Simulation summary

| compound | symmetry | system | theory | result | experiment |
|---|---|---|---|---|---|
| CoTiSr2O6 | P4/mmm | +1.5% uniaxial strain along [001] | CHGNet 0.3.0 (machine-learned potential) | volume 11.9 Å³ per atom | - |
| spinel nickel chromite | Fd-3m | +4.5% biaxial strain in the (001) plane | optB88-vdW | magnetic moment 0.57 μB per atom | unstrained NiCr2O4 (spinel, Fd-3m): saturation moment per atom 0.043 μB |
| InScN2 | Cm | on the lattice of InGaN2 | DFT-PBEsol | bulk modulus 206 GPa | - |
| Ga2AlSb3 | I-4m2 | - | HSE06@PBE | computed smallest direct gap 1.026 eV | - |
| HfSiC2 | P3m1 | +2% uniaxial strain along [0001], other dimensions held | DFT-r2SCAN | electron effective mass 0.39 electron masses | - |
| Al3AsS3 | R3m | - | MACE-MPA-0 (machine-learned potential) | bulk modulus 35 GPa | - |
| PbGe | F-43m | +0.75% biaxial strain in the (110) plane | DFT-PBE | density of states within about 0.2 eV of the Fermi level 0.199 states/eV per atom; mean Fermi velocity 7.698 10⁵ m/s; energy relative to the unstrained cell 0.757 meV/atom; mean in-plane stress, positive in tension 0.555 GPa | - |
| ordered Hf0.5Zr0.5O2 | Pc | - | SevenNet-0+D3(BJ) (machine-learned potential) | volume 11.3 Å³ per atom | - |